Simulation summary

rhombohedral Mg₃GeN₃ (space group R-3); HSE06; calculated Eg^dir 3.333 eV; hole conductivity effective mass (directional harmonic mean) 1.148 m_e
BaSrPtCl (space group P21/m); optB88-vdW; N(E) within ~0.2 eV of EF 0.394 states/eV per atom